DFT results

LAK on r²SCAN geometries run on amorphous oxide of Ga and Zn in the atomic ratio 1:2, O atom (bonded to 1 Ga and 3 Zn; 3.38 Å from the defect) at interstitial H (charge -1; as a hydroxyl; nearest metals Ga at 2.3 Å, Zn at 2.3 Å, Zn at 2.4 Å, Zn at 2.6 Å and Zn at 2.7 Å) (remark: such values missed their lab check; a learned potential made the glass; metals trap two of the electrons, and in HSE06 such forms are almost never as stable as charge +1; includes a lasting rearrangement of the glass) finished: electric quadrupole coupling constant C_Q of the O-17 nucleus = 1.89 MHz
r²SCAN+rVV10 run on Gd,Ta-codoped polar orthorhombic ZrO2 (Pca2₁) with 6.25% Gd and 6.25% Ta on the cation sites, cell relaxed to zero stress, single Zr28Gd2Ta2O64 SQS, all units switched together through Pbcm, oxygen penetrating the cation planes (remark: not checked against measurements) finished: switching barrier Eb = 123.7 meV per formula unit, ΔE between final and initial polarization states, E_final − E_initial, with dopants kept on their original sites = 0.0 meV per formula unit, switched charge density along c divided by two (Ps) = 66.5 μC cm⁻²
r²SCAN+rVV10 run on parallel-plate capacitor of wurtzite-type Al0.67Sc0.33N(0001) with both Mo(110) plates grounded, 10 cation planes thick, ordered alloy with zigzag chains of the rarer cation, bcc Mo strained to fit the film, abrupt single-domain model, at the interface that the polarization points toward (remark: not checked against measurements) finished: d_int (last cation plane of the film to first plane of the electrode) = 2.59 Å, corrugation of the electrode plane nearest the film = 0.42 Å, Bader charge per unit area of the electrode half nearer the interface = -3.18 e/nm², mean Bader charge q_Bader of the film's outermost N = -2.21 e, maximum height of the film's N atoms above its outermost cation plane = -0.31 Å
PBE0-D3(BJ)//ωB97X-D3(BJ) run on gas-phase dissociation WCp(CO)2 → WCp(CO) + CO (remark: not checked against measurements; a ground state's spin is unsure) finished: bond dissociation energy at 0 K = 2.62 eV
r²SCAN+rVV10 run on single Mo atom on unsupported pristine trigonal-prismatic (1H) monolayer WSe2 at 4% equibiaxial tensile strain, at the global energy minimum finished: atom-to-midplane distance of the sheet = 0.00 Å, Mo Bader charge = 0.87 e, μ_Mo (Hirshfeld) = 0.00 μB, M_tot = 0 μB, shortest Mo–Se interatomic distance = 2.54 Å, shortest Mo–W interatomic distance = 2.59 Å
r²SCAN+rVV10 run on HfCp2Cl2 adsorbed on Co(0001), with a full layer of H in fcc hollows, molecular adsorption, coverage 1.19 nm⁻² (remark: not checked against measurements) finished: energy of adsorption, negative when adsorption is favorable = -0.76 eV
r²SCAN+rVV10//rev-vdW-DF2 run on reaction Ru(EtCp)(dmpd)(g) + 28 N2O(g) → Ru(s) + 14 CO2(g) + 10 H2(g) + 28 N2(g), dmpd: 2,4-dimethylpentadienyl (remark: this method missed its lab check, putting depositions too far uphill) finished: electronic energy change of the reaction, ΔE = -64.37 eV, Gibbs free energy of reaction at 200 °C and 1 bar partial pressure of each gas = -82.71 eV, Gibbs free energy of reaction at 300 °C and 1 bar partial pressure of each gas = -85.90 eV, Gibbs free energy of reaction at 400 °C and 1 bar partial pressure of each gas = -89.17 eV
optB88-vdW//r²SCAN+rVV10 run on amorphous SiO2 with 4.1 OH per nm², reaction Ru(tmm)(CO)3 → Ru(tmm)(CO)2* + CO (Ru(tmm)(CO)3 = tricarbonyl(trimethylenemethane)ruthenium) at a full inhibitor layer of butylphosphonic acid (bound by BuPO3H2 + OH* → PC4H10O3* + H2O; 3.4 per nm²), 1.45 nm² cell (remark: not checked against measurements; from a constrained structure, not a true saddle; one patch of a glass that a learned potential made; the slab has a lower form) finished: saddle-point energy relative to the isolated reactants = 2.84 eV, reaction barrier from the adsorbed state = 3.81 eV, ETS(inhibited) − ETS(uninhibited), each at its best site = 2.13 eV
RPBE//rev-vdW-DF2 run on the reaction Al(C2H5)2F* → Al(C2H5)F* + C2H5* on Al-terminated γ-TiAl(110) (remark: this method puts whole depositions too far uphill) finished: energy of reaction with all species adsorbed separately = -0.18 eV
HSE06-D3(BJ)//r²SCAN+rVV10 run on glassy AlF3, reaction Al* + F* + Sn(acac)2(g) → Al(acac)* + SnF(acac)(g) at a top Al atom (originally bonded to 5 F), cell area 1.39 nm² (remark: not checked against measurements; one site of one small amorphous model) finished: ΔE_uptake of the ligand = -0.68 eV
r2SCAN meta-GGA run on non-crystalline In–Ga–Zn oxide with [In]:[Ga]:[Zn] = 1:1:4, O atom (bonded to 1 Ga and 3 Zn; 3.97 Å from the defect) at an O vacancy holding one H (charge +1; as H on metal; the missing O was bonded to 4 Zn; nearest metals Zn at 1.9 Å, Zn at 2.1 Å, Zn at 2.4 Å, Zn at 2.8 Å and Zn at 2.9 Å) (remark: not checked against measurements; a learned potential made the glass; without the cell's charged background, about 0.2 eV higher per unit of positive charge; with the core hole its sign may differ) finished: O 1s BE shift (initial state only) vs. mean O BE of the defect-free film = 0.67 eV, initial-state O 1s core-level shift (CLS) from the same atom's binding energy in the pristine structure = 0.02 eV
r²SCAN+rVV10 run on bare Si(100) with tilted surface dimers in a p(2×2) arrangement, etch step Cl2(g) → 2 Cl (each on 1 Si) (Cl2 breaking its Cl-Cl bond), cell area 1.18 nm² finished: ZPE(product) − ZPE(separated reactants) = 0.04 eV
PBE0-D3(BJ)/SMD//B3LYP-D4 run on the aqueous cleavage of the Y-O bond of Y(OH)2(H2O)-OY(OH)2(H2O) (a cluster model of Y2O3) by F⁻, 3 further explicit waters, etchant at 1 mol/L, a path on which the metal first binds the new group (remark: this method missed its lab check; the metal has fewer neighbors than in many solids, so may react far more easily than its film; the metal may hold too few waters; ωB97M-V's barriers on metals are below measured ones; forms with a further bridge, which can be much lower, were left out) finished: ΔG‡ at 25 °C (maximum rise in G from the reactants or any prior minimum) = 54.2 kJ mol⁻¹, log₁₀(k_TST/s⁻¹) per bond (25 °C, [etchant] = 1 M) = 3.3
PBEsol on r²SCAN geometries run on TiC (Fm-3m), Si migration by the vacancy mechanism, on Ti's site, paired with a vacancy of Ti (remark: the same calculation in r2SCAN missed its lab check; an upper bound; a lower path may be missing) finished: Q at fixed vacancy concentration = 4.15 eV
DFT (PBEsol) run on gold cluster containing 6 atoms, supported on iridium(111), lowest-energy structure found, unreacted with the surface (remark: the same calculation in r2SCAN+rVV10 missed its lab check; a larger cell may hold a lower, longer shape) finished: binding energy per atom relative to isolated adatoms (positive = bound) = 0.27 eV, binding energy of one atom to the rest of the adsorbed cluster, relative to an isolated adatom (positive if bound) = 0.44 eV, energy per atom relative to the bulk metal = 0.10 eV, binding energy per atom relative to free atoms (positive = bound) = 3.63 eV, fragmentation energy into adsorbed clusters of 4 and 2 atoms = 0.65 eV, fragmentation energy into adsorbed clusters of 3 and 3 atoms = 0.75 eV
r²SCAN+rVV10 run on a-TiO2 (4.1 OH/nm²), reaction BuSH → SBu* + H* (by S-H scission; BuSH = butanethiol), supercell area of 1.46 nm² (remark: not checked against measurements; one patch of a glass that a learned potential made; the product is barely a minimum) finished: ΔEr for forming the adsorbed products from the non-interacting reactants = -0.82 eV
scalar-relativistic ωB97M-V run on an isolated pair of neutral Co and Cd atoms, lowest electronic state found, spin-unrestricted (remark: unlike r2SCAN's) finished: net unpaired electron count at an internuclear distance of 0.45 Å = 1
ωB97X-D3(BJ) run on gaseous ScCl3(C2H4)⁻, doublet, anion of: trichloro(ethylene)scandium finished: ZPE = 1.493 eV
RPBE ΔSCF on r²SCAN+rVV10 geometries run on bare W(110) slab, surface W atom (bonded to 10 W, and to N of the adsorbate; 0.1 Å above the adsorbate-free surface's top heavy atom; one of 2 alike) beside intact adsorbed N2H4, adsorbed at a surface density of 0.88 × 10¹⁴ per cm² (remark: its lab check passed, but had no case like this) finished: W 4f7/2 binding energy (referenced to the Fermi level, calibrated to one measured line) = 31.26 eV, ΔEB(W 4f7/2) relative to the substrate line = -0.13 eV
r²SCAN+rVV10 run on B- and P-doped silica glass with B:P:Si = 3:2:14 (simulated as Si28B6P4O75), reaction Si-O + NH3 → Si-NH2 + H-O of one molecule with one Si-O bond, product of attack on a representative 1.61 Å Si–O bond, attacked Si initially coordinated by 4 O, leaving O by 2 Si at 150° to that bond (remark: the glass is a bond-switching model) finished: leaving-group distance d(Si–O_lg) at the attacked Si = 3.22 Å, Si(attacked)–N(molecule) distance = 1.67 Å, distance d(N–H) between the molecule's N and the H being transferred = 3.00 Å, distance d(O–H) between the leaving and transferred atoms = 0.97 Å
PBE0-D3(BJ)//ωB97X-D3(BJ) run on the gas-phase dissociation HfH2Cl2 → HfHCl2 + H (remark: not checked against measurements) finished: bond dissociation energy at 0 K = 3.17 eV
r2SCAN meta-GGA run on amorphous oxide of In and Ga in the atomic ratio 2:1, O atom (bonded to 2 In and 2 Ga; 3.59 Å from the defect) at an O vacancy holding one H (charge +1; as H on metal; the missing O was bonded to 3 In and 1 Ga; nearest metals In at 2.1 Å, Ga at 2.1 Å, In at 2.4 Å, In at 2.6 Å and In at 3.3 Å) (remark: such values missed their lab check; a learned potential made the glass) finished: electric quadrupole coupling constant C_Q of the O-17 nucleus = 3.86 MHz, η (EFG) = 0.71
harmonic transition-state theory on rev-vdW-DF2 run on decomposition of surface-bound C2H2 to surface-bound CHC and hydrogen adatom on Cu(111) (remark: this method missed its lab check on barriers) finished: log10(kf/s⁻¹) at 200 °C = -2.6, log10(kf/s⁻¹) at 300 °C = 0.3, log10(kf/s⁻¹) at 400 °C = 2.3, log10 kb (s⁻¹ per site, unit coverages) at 300 °C = 4.5, log10 of the reaction probability per incident gas molecule at 300 °C = -3.9
r2SCAN meta-GGA run on beta-Ga2O3 (C2/m), Li on Ga's site, on the Ga site with 6 O neighbours at a mean 2.00 Å, net spin 1 μB at charge -1 and 0 μB at charge -2, in a metastable form at charge -1 (remark: the host also self-traps holes; such barriers missed their lab check, and real ones can be far lower) finished: Marcus barrier for valence-band hole capture by the -2 charge state = 0.03 eV